1. amorphous Si3N4 with 4.3 NH2 and 4.3 NH per nm², trichloro(cyclopentadienyl)hafnium adsorbed, 1.16 nm² cell: ωB97M-V//r²SCAN+rVV10 (remark: not checked against measurements; one patch of a glass that a learned potential made; the slab has a lower form) molecular adsorption energy (negative if bound) -1.64 eV
2. indium zinc oxide (amorphous, 1 In per 1 Zn), O atom (bonded to 4 In; 2.38 Å from the defect) at an O vacancy holding one H (charge +1; as H on metal; the missing O was bonded to 4 In; nearest metals In at 2.1 Å, In at 2.2 Å, In at 2.2 Å, In at 2.4 Å and Zn at 3.5 Å): DFT-r2SCAN (remark: not checked against measurements; a learned potential made the glass; without the cell's charged background, about 0.2 eV higher per unit of positive charge; with the core hole its sign may differ) initial-state O 1s binding-energy shift (relative to its element's mean in the defect-free film) 0.39 eV, initial-state O 1s binding-energy shift (relative to the same atom without the defect) 0.23 eV
3. reaction of HF with SiF3–OSi(OH)3 (model compound for SiO2) that cleaves the Si–O linkage in aqueous solution, extra explicit waters: 3, etchant: 1 M, mechanism: associative: DLPNO-CCSD(T)/CBS//B3LYP-D4 plus ωB97M-V/SMD solvation (remark: this method missed its lab check) Gibbs energy barrier at 25 °C (largest rise from the reactants or any minimum reached first) 35.8 kJ/mol, log10 of the Eyring rate per bond in s⁻¹ (25 °C, 1 mol/L of etchant) 6.5
4. Al2O3 on (0001)-oriented Al0.25Ga0.75N, O atom (bonded to 3 Al at 1.80 to 1.89 Å; 2.6 Å from the defect's centre; 1.2 Å into the amorphous Al2O3 from the interface at the N face (000-1) of Al0.25Ga0.75N) at an O vacancy (charge +2; 2.9 Å into the amorphous Al2O3 from the interface at the N face (000-1) of Al0.25Ga0.75N) in a stack: r²SCAN ΔSCF on HSE06 geometries (remark: atoms' shifts narrowly missed their lab check; one small model of the interface; the glass has partly ordered; includes a wider rearrangement of the stack; atoms move off their sites) core-level O 1s binding-energy shift (relative to the mean line inside the amorphous Al2O3 without the defect) 1.60 eV
5. amorphous InGaZnO4 (cooled at 270 K/ps), Ga atom (bonded to 5 O; 3.63 Å from the defect) at an O vacancy holding one H (charge -1; as H on metal; the missing O was bonded to 1 In and 3 Zn; nearest metals In at 1.6 Å, In at 1.8 Å, Zn at 2.0 Å, Zn at 3.6 Å and In at 3.9 Å): LAK on r²SCAN geometries (remark: such values missed their lab check; a learned potential made the glass; metals trap two of the electrons, and in HSE06 such forms are almost never as stable as charge +1; includes a lasting rearrangement of the glass) quadrupole coupling C_Q of ⁷¹Ga 16.3 MHz
6. amorphous Ta2O5 with 4.7 OH per nm², reaction O-H* + AlEt3 → O-AlEt2* + C2H6 (first ligand exchange), 1.27 nm² cell: transition-state theory on ωB97M-V//r²SCAN+rVV10 (remark: r2SCAN+rVV10 missed its lab check on barriers; one patch of a glass that a learned potential made) log10 of the rate constant of crossing the barrier in s⁻¹ (from the adsorbed state, 100 °C) 6.2, log10 of the rate constant of crossing the barrier in s⁻¹ (from the adsorbed state, 200 °C) 7.3, log10 of the rate constant of crossing the barrier in s⁻¹ (from the adsorbed state, 300 °C) 8.0, log10 of the rate constant of crossing the barrier in s⁻¹ (from the adsorbed state, 400 °C) 8.5
7. monoclinic zirconium oxide, point defect Tc_Zr, lowest-energy configuration for each charge state: DD-r²SCAN (remark: the supercell may bias an open shell's anisotropy; not checked against measurements) slope of the formation energy with tensile biaxial strain in the (001) plane (charge 0) 93 meV/%, slope of the formation energy with tensile strain under uniaxial stress along [100] (charge 0) -1 meV/%
8. anatase TiO2:Y (2 Y replacing Ti, 1 O vacancy, 12-formula-unit cell), most stable configuration found, fully relaxed cell, P1 symmetry, ideal anatase axes with a ≤ b: DFT (LDA) (remark: not checked against measurements; includes local shifts around the defects) mean polar displacement of Ti along a 0.008 Å, mean polar displacement of Ti along b 0.014 Å, mean polar displacement of Ti along c 0.008 Å
9. silicon dioxide (SiO2) (P3_121, trigonal), α-quartz phase, sheared on the (0001) plane in the [-12-10] direction, remaining stresses relaxed to zero: RPBE (remark: the structure may change to another form before the highest stress; the indices depend on the axes' setting, which may be turned 180° about c from the usual one; past the first instability in r2SCAN) true shear stress (at 31.5% shear strain) 12.0 GPa
10. Ir(C5H7O2)3 adsorbed on the (111) facet of Ir, acac: acetylacetonate: r²SCAN+rVV10//rev-vdW-DF2 (remark: the same calculation in rev-vdW-DF2 missed its lab check on binding energies) harmonic free energy of adsorption at 10 Pa (200 °C) -1.28 eV, harmonic free energy of adsorption at 10 Pa (300 °C) -0.90 eV, harmonic free energy of adsorption at 10 Pa (400 °C) -0.51 eV
11. OH-covered m-HfO2(-111) with 2.3 nm⁻² on-top and 2.3 nm⁻² bridge-bonded OH, after one-for-one F-for-OH exchange of 1.5 OH nm⁻², reaction OH(surface) + HF(g) → F(surface) + H2O(g), 1.31 nm² surface cell: HSE06//r²SCAN+rVV10 (remark: not checked against measurements) mean reaction energy (from zero up to this coverage) -0.58 eV, mean reaction energy (from 0.8 per nm² up to this coverage) -0.54 eV
12. wurtzite-structure AlN containing 8.33 at.% calcium and 8.33 at.% silicon relative to total cations, (0001)-oriented film at -1% biaxial strain, single Al40Ca4Si4N48 special quasirandom structure, lowest unconstrained polarization-switching path found for 48 formula units: r²SCAN+rVV10 (remark: not checked against measurements) switching barrier 83.4 meV per formula unit
13. tetragonal (P42/nmc) Hf0.5Zr0.5O2 with Y on 6.25% of the cation sites and F on 3.12% of the anion sites, stress-free, one quasi-random Hf15Zr15Y2O62F2 cell: DFT-r2SCAN (remark: the same calculation in r2SCAN+rVV10 missed its lab check; the tetragonal cell is distorted, and is tetragonal only on average; the atoms moved further after the cell was relaxed, which leaves some stress) mean static permittivity (at fixed strain) 40.0, lowest principal static permittivity (at fixed strain) 19.9, middle principal static permittivity (at fixed strain) 39.2, highest principal static permittivity (at fixed strain) 60.8
14. Al-doped tetragonal (P42/nmc) HfO2 with Al on 12.5% of cation sites and compensating vacancies on 3.12% of O sites, unstressed, disorder represented by a single Hf28Al4O62 quasirandom cell: r²SCAN+rVV10 (remark: the tetragonal cell is distorted, and is tetragonal only on average) mean Bader charge of Al 2.58 e, mean Bader charge of Hf 2.73 e, mean Bader charge of O -1.40 e
15. gas-phase reaction SiCl3(NEt2) → SiCl3(NHEt) + C2H4: transition-state theory on r²SCAN-D4//PBE0-D3(BJ) (remark: not checked against measurements) log10 of the high-pressure rate constant in s⁻¹ (200 °C) -17.7, log10 of the high-pressure rate constant in s⁻¹ (300 °C) -12.2, log10 of the high-pressure rate constant in s⁻¹ (400 °C) -8.3
16. 4H-SiC (P63mc), F on C's site, 4H polytype, charge 0, spin 1/2, on the quasi-cubic site of C, about Cs symmetry, nucleus: C with 4 Si at 1.87 to 1.89 Å, 4.4 Å from the atom with the most spin, mean of 2 alike: DD-PBE0 on HSE06 geometries isotropic ¹³C hyperfine coupling a 31.6 MHz, axial ¹³C hyperfine coupling b (A∥ = a + 2b) 1.81 MHz, net spin on the atom (in its Voronoi cell) 0.019 electrons